Simulation summary

At the r2SCAN+rVV10 level, MoF$_6$ on the rutile SnO$_2$ (110) surface, bare (associative (non-dissociative) adsorption at 0.78 nm⁻²) (remark: the gap nearly closes, so it's sensitive to the cell and method; at best metastable, as a reacted form is lower in r2SCAN+rVV10) shows a total Bader charge summed over the adsorbate atoms, net of nuclear charge of -0.11 e and a change in vacuum level on adsorption of -0.75 eV.

According to r2SCAN+rVV10, BCl3 adsorbed on bare Si(100), with buckled dimers (p(2×2)) (coverage 0.85 per nm², intact) (remark: at best metastable, as a reacted form is lower in r2SCAN+rVV10) has a total Bader charge summed over the adsorbate atoms, net of nuclear charge of -1.00 e and a change in vacuum level on adsorption of 0.94 eV.